[PBEsol ΔSCF on r2SCAN+rVV10 geometries] clean NiSi(010) surface (indexed in Pnma with b as the shortest axis), surface Ni atom (bonded to 4 Si, and to C of the adsorbate; 0.3 Å above the adsorbate-free surface's top heavy atom) beside reacted Cr(CO)6 (split into C5CrO5 (on Ni and Si) and CO (on Ni)), surface coverage 0.89 nm⁻² (remark: its lab check passed, but had no case like this; the thin slab distorts; the surface is metastable, as it has a lower form; other products may be lower): core-level Ni 2p3/2 binding-energy shift (relative to the substrate's own line) = -0.37 eV